DFT results

| compound | symmetry | system | method | remark | magnetic moment per atom [Bohr magnetons per atom] |
|---|---|---|---|---|---|
| monoclinic K2CoI4 | P2_1/m, monoclinic | +1.6% biaxial strain in the (001) plane, other dimensions held | optB88-vdW | - | 0.43 |
| trigonal RhCo | P-3m1, trigonal | - | r2SCAN meta-GGA | - | 1.10 |
| BaNi2PAs | P4mm | +0.8% uniaxial strain along [110] | DFT (PBE) | - | 0.09 |
| tetragonal In2MnSnTe4 | I-42m, tetragonal | +0.8% biaxial strain in the (001) plane | DFT (PBEsol) | - | 0.00 |
| Gd2Ru3Ge5 | Ibam | - | PBE+U | - | 0.00 |
| orthorhombic Ru2CoRh | Pmm2, orthorhombic | - | DFT (PBEsol) | not the ground state | 0.24 |
| tetragonal Sr2BiVO6 | P4/mmm, tetragonal | - | r²SCAN+rVV10 | not the ground state | 0.10 |
| trigonal Ru6Rh7Co | P3m1, trigonal | +2% biaxial strain in the (0001) plane, other dimensions held | DFT (PBE) | - | 0.12 |